Relaxed structures from a DFT study of CF2C(O)CC(CF3)O adsorbed on Al/Cu-terminated θ-CuAl2(101)

They can include metastable forms and reference structures, such as a clean host or a free molecule. Learned potentials proposed many of the starting structures, and made any amorphous part.

A slab (Al64C5Cu32F5O2), relaxed in rev-vdW-DF2 with the first 40 atoms held:
108
Lattice="14.366 0 0 -5.9777 13.0633 0 0 0 25" pbc="T T F"
Al 4.841 0.175 6
Al 9.481 1.808 6
Al -0.245 3.441 6
Al 4.395 5.074 6
Al 9.035 6.707 6
Al -0.691 8.339 6
Al 3.949 9.972 6
Al 8.589 11.605 6
Cu 0.677 1.055 6.348
Cu 5.317 2.688 6.348
Cu 9.958 4.321 6.348
Cu 0.232 5.954 6.348
Cu 4.872 7.587 6.348
Cu 9.512 9.22 6.348
Cu -0.214 10.852 6.348
Cu 4.426 12.485 6.348
Al 12.49 0.901 6.696
Al 2.764 2.534 6.696
Al 7.404 4.167 6.696
Al -2.322 5.8 6.696
Al 2.318 7.433 6.696
Al 6.958 9.066 6.696
Al -2.768 10.699 6.696
Al 1.872 12.332 6.696
Al 7.045 1.556 7.896
Al 11.685 3.189 7.896
Al 1.959 4.822 7.896
Al 6.599 6.455 7.896
Al -3.127 8.088 7.896
Al 1.513 9.721 7.896
Al 6.153 11.353 7.896
Al -3.573 12.986 7.896
Cu 4.492 1.402 8.244
Cu 9.132 3.035 8.244
Cu -0.594 4.668 8.244
Cu 4.046 6.301 8.244
Cu 8.686 7.934 8.244
Cu -1.04 9.567 8.244
Cu 3.6 11.2 8.244
Cu 8.24 12.833 8.244
Al 10.022 0.657 8.585
Al 0.343 2.267 8.642
Al 4.952 3.934 8.592
Al 9.606 5.552 8.575
Al -0.153 7.165 8.605
Al 4.51 8.816 8.585
Al 9.12 10.441 8.575
Al -0.601 12.074 8.588
Al 7.402 4.145 9.73
Al 2.286 7.439 9.689
Al -2.803 10.611 9.722
Al 1.856 12.29 9.733
Al 12.459 0.847 9.761
Al 2.797 2.496 9.805
Al -2.343 5.727 9.767
Al 6.941 9.012 9.772
Cu 7.83 6.634 10.142
Cu 2.742 9.921 10.125
Cu 7.358 11.518 10.149
Cu 3.626 0.082 10.161
Cu 8.248 1.768 10.194
Cu -1.427 3.353 10.162
Cu 3.16 5.042 10.189
Cu -1.89 8.24 10.151
Al 5.651 1.603 10.525
Al 10.374 3.163 10.514
Al 5.27 6.475 10.5
Al 9.923 8.028 10.505
Al 0.173 9.725 10.482
Al 4.813 11.336 10.518
Al -4.929 12.92 10.509
Al 0.653 4.796 10.586
Al 9.952 0.595 11.654
Al 0.265 2.175 11.676
Al 4.846 3.993 11.666
Al 9.525 5.471 11.66
Al -0.156 7.129 11.678
Al 4.391 8.773 11.69
Al 9.032 10.326 11.652
Al -0.689 12.016 11.672
Cu 7.406 0.336 11.967
Cu 12.08 1.971 12.038
Cu 7.015 5.245 11.992
Cu -2.717 6.862 12.035
Cu 1.858 8.601 11.98
Cu 6.513 10.137 12.04
Cu -3.239 11.686 11.951
Cu 2.354 3.526 12.057
Al 2.803 1.097 12.345
Al 2.603 6.357 12.296
Al -2.763 9.352 12.347
Al 12.059 4.475 12.357
Al 6.958 7.749 12.373
Al 1.847 11.046 12.351
Al 6.501 12.645 12.359
Al 7.13 2.822 12.499
C 3.907 3.666 13.547
O 4.07 1.29 13.662
C 4.568 2.454 13.977
O 3.113 5.887 13.952
C 5.973 2.47 14.391
C 3.548 4.716 14.363
F 6.386 1.335 15.022
F 6.323 3.547 15.169
C 3.52 4.637 15.894
F 2.29 4.98 16.348
F 3.788 3.398 16.359
F 4.412 5.494 16.436

A slab (Al64C5Cu32F5O2), relaxed in rev-vdW-DF2 with the first 40 atoms held:
108
Lattice="14.366 0 0 -5.9777 13.0633 0 0 0 25" pbc="T T F"
Al 4.841 0.175 6
Al 9.481 1.808 6
Al -0.245 3.441 6
Al 4.395 5.074 6
Al 9.035 6.707 6
Al -0.691 8.339 6
Al 3.949 9.972 6
Al 8.589 11.605 6
Cu 0.677 1.055 6.348
Cu 5.317 2.688 6.348
Cu 9.958 4.321 6.348
Cu 0.232 5.954 6.348
Cu 4.872 7.587 6.348
Cu 9.512 9.22 6.348
Cu -0.214 10.852 6.348
Cu 4.426 12.485 6.348
Al 12.49 0.901 6.696
Al 2.764 2.534 6.696
Al 7.404 4.167 6.696
Al -2.322 5.8 6.696
Al 2.318 7.433 6.696
Al 6.958 9.066 6.696
Al -2.768 10.699 6.696
Al 1.872 12.332 6.696
Al 7.045 1.556 7.896
Al 11.685 3.189 7.896
Al 1.959 4.822 7.896
Al 6.599 6.455 7.896
Al -3.127 8.088 7.896
Al 1.513 9.721 7.896
Al 6.153 11.353 7.896
Al -3.573 12.986 7.896
Cu 4.492 1.402 8.244
Cu 9.132 3.035 8.244
Cu -0.594 4.668 8.244
Cu 4.046 6.301 8.244
Cu 8.686 7.934 8.244
Cu -1.04 9.567 8.244
Cu 3.6 11.2 8.244
Cu 8.24 12.833 8.244
Al 10.02 0.636 8.606
Al 0.315 2.285 8.584
Al 4.914 3.909 8.577
Al 9.572 5.547 8.59
Al -0.147 7.186 8.579
Al 4.539 8.799 8.637
Al 9.141 10.465 8.595
Al -0.581 12.074 8.587
Al 12.461 0.908 9.686
Al 7.371 4.072 9.701
Al -2.344 5.778 9.75
Al -2.785 10.669 9.739
Al 2.734 2.478 9.77
Al 2.283 7.376 9.765
Al 6.992 9.049 9.786
Al 1.849 12.261 9.762
Cu 8.281 1.708 10.15
Cu -1.458 3.401 10.123
Cu -1.926 8.284 10.149
Cu 3.624 0.098 10.153
Cu 3.154 4.983 10.15
Cu 7.817 6.622 10.161
Cu 2.759 9.886 10.153
Cu 7.385 11.562 10.203
Al 5.727 1.49 10.503
Al 10.335 3.218 10.485
Al 0.612 4.811 10.515
Al 5.229 6.366 10.508
Al 0.191 9.692 10.507
Al -4.913 12.961 10.539
Al 9.83 8.184 10.57
Al 4.852 11.343 10.567
Al 4.429 8.719 11.649
Al 10.016 0.608 11.676
Al 0.191 2.238 11.673
Al 4.822 3.78 11.656
Al 9.488 5.522 11.673
Al -0.238 7.128 11.659
Al -0.649 12 11.66
Cu 6.934 5.124 11.913
Al 9.044 10.492 11.88
Cu 7.454 0.322 12.031
Cu 12.021 2.088 11.973
Cu 2.301 3.614 12.042
Cu -2.778 6.918 12.012
Cu 1.887 8.505 12.033
Cu 6.524 10.083 12.038
Cu -3.169 11.806 12.041
Al 7.4 2.802 12.348
Al 12.021 4.545 12.347
Al 6.926 7.645 12.276
Al -2.772 9.421 12.346
Al 6.805 12.905 12.278
Al 2.757 1.239 12.374
Al 2.29 6.118 12.364
Al 1.887 11.003 12.353
C 7.943 10.168 13.646
O 7.897 7.737 13.746
O 7.216 12.429 13.942
C 8.445 8.892 14.188
C 7.532 11.234 14.414
C 9.548 8.807 14.974
F 10.054 7.663 15.422
F -4.206 9.858 15.521
C 7.345 11.233 15.94
F 6.145 11.779 16.249
F 7.375 10.004 16.493
F 8.302 11.985 16.536

A slab (Al64C5Cu32F5O2), relaxed in rev-vdW-DF2 with the first 40 atoms held:
108
Lattice="14.366 0 0 -5.9777 13.0633 0 0 0 25" pbc="T T F"
Al 4.841 0.175 6
Al 9.481 1.808 6
Al -0.245 3.441 6
Al 4.395 5.074 6
Al 9.035 6.707 6
Al -0.691 8.339 6
Al 3.949 9.972 6
Al 8.589 11.605 6
Cu 0.677 1.055 6.348
Cu 5.317 2.688 6.348
Cu 9.958 4.321 6.348
Cu 0.232 5.954 6.348
Cu 4.872 7.587 6.348
Cu 9.512 9.22 6.348
Cu -0.214 10.852 6.348
Cu 4.426 12.485 6.348
Al 12.49 0.901 6.696
Al 2.764 2.534 6.696
Al 7.404 4.167 6.696
Al -2.322 5.8 6.696
Al 2.318 7.433 6.696
Al 6.958 9.066 6.696
Al -2.768 10.699 6.696
Al 1.872 12.332 6.696
Al 7.045 1.556 7.896
Al 11.685 3.189 7.896
Al 1.959 4.822 7.896
Al 6.599 6.455 7.896
Al -3.127 8.088 7.896
Al 1.513 9.721 7.896
Al 6.153 11.353 7.896
Al -3.573 12.986 7.896
Cu 4.492 1.402 8.244
Cu 9.132 3.035 8.244
Cu -0.594 4.668 8.244
Cu 4.046 6.301 8.244
Cu 8.686 7.934 8.244
Cu -1.04 9.567 8.244
Cu 3.6 11.2 8.244
Cu 8.24 12.833 8.244
Al 10.025 0.654 8.579
Al 0.345 2.267 8.637
Al 4.947 3.934 8.595
Al 9.591 5.543 8.587
Al -0.152 7.168 8.606
Al 4.509 8.816 8.584
Al 9.108 10.44 8.577
Al -0.6 12.079 8.59
Al 7.387 4.137 9.739
Al 2.289 7.44 9.686
Al -2.801 10.603 9.701
Al 1.85 12.309 9.75
Al 12.455 0.844 9.765
Al 2.798 2.518 9.786
Al -2.346 5.729 9.762
Al 6.928 9.009 9.77
Cu 8.246 1.752 10.149
Cu -1.891 8.24 10.15
Cu 2.736 9.932 10.123
Cu 3.623 0.09 10.16
Cu -1.435 3.355 10.153
Cu 3.191 5.03 10.203
Cu 7.818 6.63 10.153
Cu 7.348 11.515 10.15
Al 10.363 3.16 10.507
Al 5.259 6.429 10.539
Al 9.921 8.022 10.503
Al 0.163 9.749 10.485
Al 4.806 11.343 10.515
Al -4.943 12.897 10.508
Al 5.636 1.652 10.57
Al 0.658 4.811 10.567
Al 0.235 2.187 11.649
Al 9.934 0.597 11.659
Al 9.523 5.468 11.66
Al -0.156 7.14 11.676
Al 4.386 8.77 11.673
Al 9.016 10.311 11.657
Al -0.684 12.054 11.674
Al 4.85 3.96 11.881
Cu -3.238 11.655 11.914
Cu 7.394 0.386 12.012
Cu 12.059 1.973 12.033
Cu 2.33 3.551 12.037
Cu 7.003 5.275 12.041
Cu -2.718 6.853 12.031
Cu 1.85 8.62 11.973
Cu 6.495 10.146 12.042
Al 2.733 1.113 12.275
Al 7.4 2.89 12.345
Al 2.613 6.374 12.278
Al -2.772 9.333 12.348
Al 1.849 11.076 12.347
Al 12.059 4.472 12.353
Al 6.952 7.77 12.374
Al 6.484 12.649 12.364
C 3.749 3.636 13.646
O 3.705 1.205 13.745
O 3.022 5.897 13.942
C 4.251 2.36 14.188
C 3.336 4.701 14.414
C 5.352 2.275 14.976
F 5.859 1.133 15.424
F 5.962 3.327 15.524
C 3.144 4.698 15.938
F 1.942 5.244 16.244
F 3.172 3.469 16.49
F 4.099 5.449 16.538

A slab (Al64C5Cu32F5O2), relaxed in rev-vdW-DF2 with the first 40 atoms held:
108
Lattice="14.366 0 0 -5.9777 13.0633 0 0 0 25" pbc="T T F"
Al 4.841 0.175 6
Al 9.481 1.808 6
Al -0.245 3.441 6
Al 4.395 5.074 6
Al 9.035 6.707 6
Al -0.691 8.339 6
Al 3.949 9.972 6
Al 8.589 11.605 6
Cu 0.677 1.055 6.348
Cu 5.317 2.688 6.348
Cu 9.958 4.321 6.348
Cu 0.232 5.954 6.348
Cu 4.872 7.587 6.348
Cu 9.512 9.22 6.348
Cu -0.214 10.852 6.348
Cu 4.426 12.485 6.348
Al 12.49 0.901 6.696
Al 2.764 2.534 6.696
Al 7.404 4.167 6.696
Al -2.322 5.8 6.696
Al 2.318 7.433 6.696
Al 6.958 9.066 6.696
Al -2.768 10.699 6.696
Al 1.872 12.332 6.696
Al 7.045 1.556 7.896
Al 11.685 3.189 7.896
Al 1.959 4.822 7.896
Al 6.599 6.455 7.896
Al -3.127 8.088 7.896
Al 1.513 9.721 7.896
Al 6.153 11.353 7.896
Al -3.573 12.986 7.896
Cu 4.492 1.402 8.244
Cu 9.132 3.035 8.244
Cu -0.594 4.668 8.244
Cu 4.046 6.301 8.244
Cu 8.686 7.934 8.244
Cu -1.04 9.567 8.244
Cu 3.6 11.2 8.244
Cu 8.24 12.833 8.244
Al 10.041 0.652 8.584
Al 0.274 2.276 8.577
Al 4.932 3.914 8.59
Al 9.58 5.553 8.58
Al -0.101 7.166 8.637
Al 4.502 8.832 8.594
Al 9.145 10.442 8.586
Al -0.597 12.066 8.607
Al 2.731 2.44 9.701
Al 7.382 4.145 9.75
Al 6.941 9.036 9.738
Al 1.845 12.339 9.687
Al 12.46 0.845 9.77
Al -2.357 5.743 9.765
Al 2.352 7.416 9.786
Al -2.791 10.628 9.763
Cu 3.641 0.076 10.15
Cu 8.268 1.768 10.123
Cu -1.485 3.351 10.15
Cu 7.801 6.651 10.149
Cu 3.177 4.989 10.16
Cu -1.88 8.254 10.155
Cu 2.744 9.929 10.202
Cu 7.372 11.529 10.153
Al 5.695 1.585 10.485
Al 10.339 3.178 10.515
Al 0.59 4.735 10.509
Al 9.918 8.059 10.507
Al 4.813 11.329 10.538
Al -4.891 12.921 10.503
Al 5.191 6.55 10.569
Al 0.213 9.708 10.569
Al 9.918 0.604 11.673
Al 0.182 2.149 11.656
Al 4.848 3.889 11.674
Al 9.489 5.495 11.658
Al -0.208 7.086 11.65
Al 9.077 10.367 11.66
Al -0.603 12.038 11.675
Cu 2.295 3.493 11.915
Al 4.404 8.86 11.875
Cu 7.382 0.454 11.973
Cu 12.028 1.981 12.042
Cu 6.949 5.284 12.012
Cu -2.752 6.872 12.033
Cu 1.888 8.449 12.04
Cu 6.557 10.173 12.04
Cu -3.165 11.753 12.031
Al 2.759 1.17 12.348
Al 7.381 2.911 12.347
Al 2.293 6.012 12.279
Al 6.95 7.788 12.346
Al 2.152 11.266 12.279
Al 12.017 4.485 12.364
Al -2.754 9.371 12.353
Al 6.504 12.668 12.373
C 3.306 8.536 13.646
O 3.272 6.107 13.745
O 2.57 10.794 13.943
C 3.819 7.263 14.183
C 2.902 9.604 14.416
C 4.93 7.183 14.959
F 5.445 6.043 15.405
F 5.539 8.239 15.502
C 2.741 9.61 15.944
F 1.545 10.155 16.273
F 2.782 8.383 16.502
F 3.708 10.364 16.52
